Simulation summary

When Y2CSe (R3m) is calculated with r2SCAN meta-GGA, the root-mean-square displacement of Y along one axis at 298 K is 0.069 Å, the root-mean-square displacement of C along one axis at 298 K is 0.082 Å and the root-mean-square displacement of Se along one axis at 298 K is 0.076 Å. We ran r2SCAN+rVV10 on WMoSeS3 (P3m1) and found that its specific heat at constant volume at 298 K is 0.283 J/g·K. We ran r2SCAN meta-GGA on Ni3Sn-type MoRh3 and found that its root-mean-square displacement of Mo along one axis at 0 K is 0.032 Å and its root-mean-square displacement of Rh along one axis at 0 K is 0.032 Å. When iridium(IV) fluoride (IrF4) (Fdd2) is calculated with r2SCAN and HSE06 (remark: signs depend on the cell's orientation), the piezoelectric stress constant (e15) is 0.00 C/m2, the piezoelectric stress constant (e24) is 0.08 C/m2, the piezoelectric stress constant (e31) is 0.19 C/m2, the piezoelectric stress constant (e32) is 0.25 C/m2 and the piezoelectric stress constant (e33) is 0.34 C/m2. When barium copper oxide (BaCu3O4) (Cmmm) is calculated with r2SCAN meta-GGA, the average on-site force constant of Ba is 91 N/m, the average on-site force constant of Cu is 240 N/m and the average on-site force constant of O is 163 N/m. When Y6C2N (C2/m) is calculated with r2SCAN+rVV10, the dNN(Y–C) is 2.43 Å and the dNN(Y–N) is 2.43 Å. We ran r2SCAN meta-GGA on SrCuScSe2S (Cmcm) (at T = 300 K) and found that its lattice thermal conductivity (kL) is 3.0 W/m-K, its lattice thermal conductivity κ_pure of isotopically pure material is 3.0 W/m-K, its lattice thermal conductivity of a polycrystal with 100 nm grains is 2.3 W/m-K, its thermal diffusivity α (lattice only) is 1.7 mm²/s, its CV per unit volume is 1.81 MJ/(m³ K) and its anharmonic linewidth/frequency (heat-capacity-weighted, %) is 2.4. We ran r2SCAN meta-GGA on CaGeIrO6 (P-31c) (at T = 300 K) and found that its median group velocity of heat-carrying phonons along the direction of highest thermal conductivity is 2.6 km/s and its median lifetime of phonons carrying heat along the best-conducting direction is 14 ps. We ran r2SCAN+U and HSE06 on Ba2VOF6 (Cc) and found that its elastic constant C11 is 101 GPa, its elastic constant C12 is 43.5 GPa, its elastic constant C13 is 40.3 GPa, its elastic constant C22 is 96.9 GPa, its elastic constant C23 is 48.3 GPa and its elastic constant C33 is 109 GPa. When zinc scandium indium sulfide (ZnScInS3) (Cmcm) is calculated with r2SCAN meta-GGA (remark: has imaginary modes), the optical permittivity ε_opt is 7.62, the optical index n is 2.76, the birefringence magnitude is 0.036, the electronic zero-frequency reflectivity R(0) is 0.219, the high-frequency polarizability α∞ is 22.0 Å³ per formula unit and the wavenumber of the highest-lying longitudinal polar phonon is 362 cm-1. We ran HSE06 + spin-orbit coupling on hole carriers in Bi2OSe2 (P4/nmm) and found that its Seebeck coefficient α for a doping density of 1e+18/cm³ at 900 K is -60 μV/K, its Seebeck coefficient α for a doping density of 1e+19/cm³ at 900 K is 189 μV/K, its Seebeck coefficient α for a doping density of 1e+20/cm³ at 900 K is 216 μV/K and its Seebeck coefficient α for a doping density of 1e+21/cm³ at 900 K is 109 μV/K. When zinc tin telluride (Zn2SnTe4) (P-42m) is calculated with HSE06 hybrid DFT, the optical permittivity ε_opt is 9.57, the optical index n is 3.09, the birefringence magnitude is 0.021, the electronic zero-frequency reflectivity R(0) is 0.262 and the high-frequency polarizability α∞ is 39.0 Å³ per formula unit. When PtGeO4 (C2/m) (at T = 600 K) is calculated with r2SCAN+rVV10, the median group velocity of heat-carrying phonons along the direction of highest thermal conductivity is 3.4 km/s and the median lifetime of phonons carrying heat along the best-conducting direction is 10 ps. We ran r2SCAN+U on magnesium iron tin oxide (MgFe2SnO6) (R3) (at T = 300 K) and found that its frequency ω at which the normalized cumulative κL reaches 50% is 74 cm-1 and its frequency ω at which the normalized cumulative κL reaches 90% is 170 cm-1. We ran r2SCAN meta-GGA on cadmium monouranate (CdUO4) (Cmmm) and found that its dNN(U–O) is 1.94 Å and its dNN(Cd–O) is 2.26 Å. We ran HSE06 + spin-orbit coupling on hole carriers in La2OTe2 (Ibam) and found that its peak relaxation-time-normalized power factor at 600 K with S at least 100 μV K⁻¹ in absolute value is 7.8 ×10¹⁰ W/(m K² s). When cesium nickel sulfide (Cs2Ni3S4) (Fmmm) is calculated with r2SCAN meta-GGA, the average phonon frequency of the Cs atoms is 62 cm-1, the average phonon frequency of the Ni atoms is 206 cm-1 and the average phonon frequency of the S atoms is 263 cm-1. We ran r2SCAN meta-GGA on Zn2PN3 (Cmc21) and found that its wavenumber of the highest-lying longitudinal polar phonon is 1095 cm-1. We ran r2SCAN meta-GGA on ZrSe2 (P21/m) (at 600 K) and found that its median phonon MFP for thermal transport is 15 nm, its median vg (heat carriers) is 2.3 km/s and its thermal-conductivity-weighted median phonon lifetime is 6.1 ps. When copper scandium sulfide (CuScS2) (P3m1) is calculated with r2SCAN meta-GGA, the root-mean-square displacement of Cu along one axis at 298 K is 0.111 Å, the root-mean-square displacement of Sc along one axis at 298 K is 0.088 Å and the root-mean-square displacement of S along one axis at 298 K is 0.083 Å. We ran r2SCAN meta-GGA on Zr5C3N2 (R-3m) and found that its plasma frequency along the a axis is 6.1 eV and its ωp (E ∥ c) is 4.6 eV. We ran r2SCAN+U on aluminum chromium oxide (Al4Cr2O9) (P-3c1) (at T = 600 K) and found that its lattice thermal conductivity along the a axis is 12 W/m-K, its phonon thermal conductivity along b is 12 W/m-K and its κL,c is 12 W/m-K. When electrons as charge carriers in hafnium tin sulfide (HfSnS3) (Pnma) is calculated with r2SCAN + spin-orbit coupling, the Seebeck coefficient α for a doping density of 1e+18/cm³ at 300 K is -581 μV/K, the Seebeck coefficient α for a doping density of 1e+19/cm³ at 300 K is -384 μV/K, the Seebeck coefficient α for a doping density of 1e+20/cm³ at 300 K is -194 μV/K and the Seebeck coefficient α for a doping density of 1e+21/cm³ at 300 K is -33 μV/K. We ran HSE06 + spin-orbit coupling on hole carriers in calcium zinc oxide (Ca2ZnO3) (Immm) and found that its Seebeck coefficient α for a doping density of 1e+18/cm³ at 900 K is 871 μV/K, its Seebeck coefficient α for a doping density of 1e+19/cm³ at 900 K is 672 μV/K, its Seebeck coefficient α for a doping density of 1e+20/cm³ at 900 K is 474 μV/K and its Seebeck coefficient α for a doping density of 1e+21/cm³ at 900 K is 276 μV/K.